First-principles data

DFT-r2SCAN run on CrCoB8 (P21212) finished: density = 4.47 g/cm³, energy above competing phases = 64 meV/atom, cohesive energy = 5.90 eV/atom, states at Fermi level = 0.20 per eV per atom
DFT-r2SCAN run on Rh2Ir2Cu (R-3m) finished: density = 16.00 g/cm³, energy above competing phases = 51 meV/atom, cohesive energy = 5.78 eV/atom, states at Fermi level = 1.03 per eV per atom
r2SCAN+rVV10 run on Sn3O4F4 (P21/c) finished: density = 5.76 g/cm³, energy above competing phases = 71 meV/atom, cohesive energy = 4.51 eV/atom
DFT-r2SCAN run on NaCd2Ta2N5 (Cmc21) finished: density = 7.34 g/cm³, energy above competing phases = 88 meV/atom, cohesive energy = 5.01 eV/atom
DFT-r2SCAN run on Pd5AgAu3In (P4/mmm) finished: density = 13.65 g/cm³, energy above competing phases = 14 meV/atom, cohesive energy = 3.87 eV/atom, states at Fermi level = 0.28 per eV per atom
DFT-r2SCAN run on Cu5Hg2BeGe2Te10 (I-4) finished: density = 6.46 g/cm³, energy above competing phases = 20 meV/atom, cohesive energy = 2.89 eV/atom, states at Fermi level = 0.23 per eV per atom
r2SCAN+rVV10 run on CsKC4Bi3Se (Pm) finished: density = 5.89 g/cm³, energy above competing phases = 129 meV/atom, cohesive energy = 4.56 eV/atom, states at Fermi level = 0.08 per eV per atom
r2SCAN+rVV10 run on Sr4Mg2WTeO12 (R-3) finished: density = 6.10 g/cm³, energy above competing phases = -1 meV/atom, cohesive energy = 5.68 eV/atom
DFT-r2SCAN run on BaWO4 (P21/c) finished: density = 7.18 g/cm³, energy above competing phases = 35 meV/atom, cohesive energy = 6.40 eV/atom; vs expt.: BaWO4 (tetragonal, I41/a): density 6.4 g/cm³
r2SCAN+rVV10 run on Y3RhC4 (Immm) finished: density = 6.27 g/cm³, cohesive energy = 6.69 eV/atom, states at Fermi level = 0.424 per eV per atom
DFT-r2SCAN run on tetradymite-type Sb2Te2Se finished: density = 5.93 g/cm³, energy above competing phases = -10 meV/atom, cohesive energy = 2.62 eV/atom
DFT-r2SCAN run on Ni2Pd3 (C2/c) finished: density = 10.78 g/cm³, energy above competing phases = 47 meV/atom, cohesive energy = 4.29 eV/atom, states at Fermi level = 0.87 per eV per atom
DFT-r2SCAN run on MgAs2O4 (P42/mbc) finished: density = 4.04 g/cm³, energy above competing phases = -29 meV/atom, cohesive energy = 4.51 eV/atom
r2SCAN+rVV10 run on Na2SrTh2Mg4P4N2S (I4/mmm) finished: density = 4.40 g/cm³, cohesive energy = 4.51 eV/atom
DFT-r2SCAN run on MgAl7Sb8 (F-43m) finished: density = 4.11 g/cm³, energy above competing phases = 55 meV/atom, cohesive energy = 3.19 eV/atom, states at Fermi level = 0.34 per eV per atom
DFT-r2SCAN run on Cu3NbO6 (Ia-3) finished: density = 5.82 g/cm³, energy above competing phases = 101 meV/atom, cohesive energy = 4.89 eV/atom